compound	case	functional	remark	result
SiO₂ glass	one CH4 molecule, transition-state structure in the ring of 9 Si and 9 O forming one cell's limiting constriction, whose centre lies 2.05 Å from the nearest atom of the undistorted network, shortest contact 1.96 Å from guest H to host O	r2SCAN+rVV10	a learned potential made the glass	overall charge on the molecule by Bader partitioning 0.01 e; maximum intramolecular bond length d_max 1.085 Å; maximum atomic displacement of the glass 0.64 Å; strain energy stored in the glass 0.84 eV
BPSG with an atomic ratio B:P:Si = 3:2:14 (modeled as Si₂₈B₆P₄O₇₅)	one HCl molecule, at the transition state in the bottleneck of one simulation cell, centered 1.49 Å from the nearest atom of the unperturbed glass, shortest contact H···O 1.97 Å	r2SCAN+rVV10	the glass is a bond-switching model; for the intact gas, which may also react with the glass; the gas reacts beyond the saddle	overall charge on the molecule by Bader partitioning 0.02 e; bond length of the molecule 1.298 Å; maximum atomic displacement of the glass 1.30 Å; strain energy stored in the glass 1.47 eV
CH₂-bridged OSG (SiCOH) with CH₂ at 25% of the bridging sites (modeled as Si₃₂C₁₆O₄₈H₃₂)	one triplet O2 molecule, at one cell's bottleneck, in a ring of 7 Si and 7 O atoms, centred 2.43 Å from the nearest atom of the undisturbed glass, closest contact O to O 2.67 Å, at the transition state	r2SCAN+rVV10	the glass is a bond-switching model; the search can miss sites where the gas takes an electron or reacts	overall charge on the molecule by Bader partitioning -0.03 e; fraction of the free-molecule spin retained on the molecule 0.99; bond length of the molecule 1.224 Å; maximum atomic displacement of the glass 0.23 Å; strain energy stored in the glass 0.12 eV
low-k organosilicate glass (SiCOH) with a 2:3 CH3:Si ratio (Si₂₇C₁₈O₄₅H₅₄ supercell)	one N2 molecule, at the transition state in the bottleneck of one simulation cell, centered 2.03 Å from the nearest atom of the unperturbed glass, shortest contact N···H 2.57 Å	r2SCAN+rVV10	the glass is a bond-switching model; what the saddle joins is unconfirmed; one of the path's saddles is unconfirmed, so the barrier may be too low; the top is approximate, as no saddle converged	overall charge on the molecule by Bader partitioning -0.02 e; bond length of the molecule 1.112 Å; maximum atomic displacement of the glass 1.05 Å; strain energy stored in the glass 0.17 eV
amorphous Si4O5N2	one HF molecule, at one cell's lowest site, centred 2.52 Å from the nearest atom of the undisturbed glass, closest contact H to O 1.62 Å, at rest	r2SCAN+rVV10	a learned potential made the glass; for the intact gas, which may also react with the glass	overall charge on the molecule by Bader partitioning -0.05 e; bond length of the molecule 0.961 Å; maximum atomic displacement of the glass 0.06 Å; strain energy stored in the glass 0.07 eV
low-k organosilicate glass (SiCOH) with a 1:3 CH3:Si ratio (Si₃₀C₁₀O₅₅H₃₀ supercell)	one HF molecule, at the transition state in the bottleneck of one simulation cell, centered 1.54 Å from the nearest atom of the unperturbed glass, shortest contact H···O 2.21 Å	r2SCAN+rVV10	the glass is a bond-switching model	overall charge on the molecule by Bader partitioning -0.01 e; bond length of the molecule 0.937 Å; maximum atomic displacement of the glass 1.13 Å; strain energy stored in the glass 0.13 eV
hydrogenated amorphous silicon carbide (SiC:H) with 42% H (modelled as Si40C44H60)	one NH3 molecule, at one cell's bottleneck, centred 1.63 Å from the nearest atom of the undisturbed glass, closest contact H to H 1.65 Å, at the transition state	r2SCAN+rVV10	the glass is a bond-switching model; a lower path may be missing	overall charge on the molecule by Bader partitioning 0.01 e; maximum intramolecular bond length d_max 1.018 Å; maximum atomic displacement of the glass 1.00 Å; strain energy stored in the glass 0.37 eV
Si₂N₂O glass	one H2 molecule, static geometry at the minimum-energy site of one simulation cell, centre 3.18 Å from the closest atom of the guest-free glass, closest contact H···O = 2.82 Å	r2SCAN+rVV10	a learned potential made the glass	overall charge on the molecule by Bader partitioning 0.00 e; bond length of the molecule 0.748 Å; maximum atomic displacement of the glass 0.00 Å; strain energy stored in the glass 0.00 eV
hydrogenated amorphous silicon carbonitride (SiCN:H) with 21% H (modelled as Si46N32C26H28)	one triplet O2 molecule, at one cell's lowest site, centred 2.15 Å from the nearest atom of the undisturbed glass, closest contact O to H 2.10 Å, at rest	r2SCAN+rVV10	the glass is a bond-switching model; the search can miss sites where the gas takes an electron or reacts; for the intact gas, which may also react with the glass	overall charge on the molecule by Bader partitioning -0.15 e; fraction of the free-molecule spin retained on the molecule 0.94; bond length of the molecule 1.238 Å; maximum atomic displacement of the glass 0.11 Å; strain energy stored in the glass 0.02 eV
fluorosilicate glass (SiOF) with 7 atomic percent fluorine (model composition Si₃₆F₈O₆₈)	one H2 molecule, static geometry at the minimum-energy site of one simulation cell, centre 3.13 Å from the closest atom of the guest-free glass, closest contact H···O = 2.92 Å	r2SCAN+rVV10	the glass is a bond-switching model	overall charge on the molecule by Bader partitioning 0.00 e; bond length of the molecule 0.747 Å; maximum atomic displacement of the glass 0.02 Å; strain energy stored in the glass 0.00 eV
HfO₂ glass	one H2O molecule, static geometry at the minimum-energy site of one simulation cell, centre 2.08 Å from the closest atom of the guest-free glass, closest contact H···O = 1.43 Å	r2SCAN+rVV10	a learned potential made the glass; bonds of the glass change; for the intact gas, which may also react with the glass	overall charge on the molecule by Bader partitioning -0.04 e; maximum intramolecular bond length d_max 1.033 Å; maximum atomic displacement of the glass 0.71 Å; strain energy stored in the glass 0.61 eV
hydrogenated amorphous silicon nitride (SiN:H) with 20% H (modelled as Si44N62H26)	one CH4 molecule, at one cell's bottleneck, in a ring of 6 Si and 6 N atoms, centred 1.77 Å from the nearest atom of the undisturbed glass, closest contact H to H 1.62 Å, at the transition state	r2SCAN+rVV10	the glass is a bond-switching model	overall charge on the molecule by Bader partitioning -0.06 e; maximum intramolecular bond length d_max 1.082 Å; maximum atomic displacement of the glass 1.25 Å; strain energy stored in the glass 1.23 eV
amorphous SiBCN network in which 8% of the atoms are hydrogen (simulation cell Si₂₈B₂₄N₅₄C₈H₁₀)	one CO molecule, static geometry at the minimum-energy site of one simulation cell, centre 3.14 Å from the closest atom of the guest-free glass, closest contact O···H = 2.79 Å	r2SCAN+rVV10	the glass is a bond-switching model; for the intact gas, which may also react with the glass	overall charge on the molecule by Bader partitioning -0.04 e; bond length of the molecule 1.139 Å; maximum atomic displacement of the glass 0.07 Å; strain energy stored in the glass 0.00 eV
hydrogenated amorphous carbon (a-C:H) with 36% H (modelled as C96H54)	one CO molecule, at one cell's bottleneck, centred 1.75 Å from the nearest atom of the undisturbed glass, closest contact O to H 1.78 Å, at the transition state	r2SCAN+rVV10	the glass is a bond-switching model; for the intact gas, which may also react with the glass	overall charge on the molecule by Bader partitioning -0.16 e; bond length of the molecule 1.157 Å; maximum atomic displacement of the glass 0.54 Å; strain energy stored in the glass 0.48 eV
a-SiOC (9 at.% C, H-free, Si₄₂C₁₀O₆₄ supercell)	one CH4 molecule, bottleneck in one glass cell, saddle-point geometry, ring composition 8 Si + 2 C + 6 O, center-to-nearest-atom distance 1.42 Å in the unperturbed host, shortest contact r(H···O) = 2.03 Å	r2SCAN+rVV10	the glass is a bond-switching model	overall charge on the molecule by Bader partitioning 0.01 e; maximum intramolecular bond length d_max 1.087 Å; maximum atomic displacement of the glass 1.15 Å; strain energy stored in the glass 2.64 eV
amorphous Si₃₆O₇₅H₆ cell representing SiO₂ with one OH per six silicon atoms	one CH4 molecule, at the transition state in the bottleneck of one simulation cell, centered 0.54 Å from the nearest atom of the unperturbed glass, shortest contact H···O 2.27 Å	r2SCAN+rVV10	the glass is a bond-switching model	overall charge on the molecule by Bader partitioning 0.01 e; maximum intramolecular bond length d_max 1.090 Å; maximum atomic displacement of the glass 3.21 Å; strain energy stored in the glass 0.84 eV